Calculated properties

DFT-r2SCAN predicts that BaZnAlSi2 [I-4m2] has a quadrupole coupling size (Zn) of 3.21 MHz, a highest NQR line (Zn) of 0.964 MHz, a field gradient Vzz (Al) of -1.58 ×10²¹ V/m², a field gradient's asymmetry (Al) of 0.00, a quadrupole coupling size (Al) of 5.61 MHz and a highest NQR line (Al) of 1.68 MHz.

DFT-r2SCAN gives PuNiSrS3 [Cmcm, orthorhombic] a quadrupole coupling size (Ni) of 10.0 MHz and a highest NQR line (Ni) of 5.32 MHz.

r2SCAN+rVV10 gives BiPd6Ba2Te [C2/m, monoclinic] a quadrupole coupling size (Bi) of 167 MHz, a highest NQR line (Bi) of 27.8 MHz, a field gradient Vzz (Te) of 17.1 ×10²¹ V/m² and a field gradient's asymmetry (Te) of 0.58.

DFT-r2SCAN predicts that Cs2KGdF6 [I4/m] has a quadrupole coupling size (K) of 0.212 MHz, a highest NQR line (K) of 0.106 MHz, a field gradient Vzz (Gd) of 0.61 ×10²¹ V/m², a field gradient's asymmetry (Gd) of 0.00, a quadrupole coupling size (Gd) of 18.6 MHz and a highest NQR line (Gd) of 9.31 MHz.

DFT-r2SCAN gives Sr6ScAlB6O18 [R-3, rhombohedral] a quadrupole coupling size (Sc) of 7.62 MHz, a highest NQR line (Sc) of 1.63 MHz, a field gradient Vzz (Al) of -0.116 ×10²¹ V/m², a field gradient's asymmetry (Al) of 0.00, a quadrupole coupling size (Al) of 0.411 MHz and a highest NQR line (Al) of 0.123 MHz.

DFT-r2SCAN predicts that TiMoP2 [Imm2] has a quadrupole coupling size (Mo) of 2.53 MHz and a highest NQR line (Mo) of 0.681 MHz.

r2SCAN+rVV10 gives SnRb2As2S6 [P-3, trigonal] a quadrupole coupling size (S) of 25.6 MHz and a highest NQR line (S) of 14.7 MHz.

DFT-r2SCAN gives Nb6NiAs2 [P-62m] a quadrupole coupling size (As) of 11.6 MHz and a highest NQR line (As) of 5.80 MHz.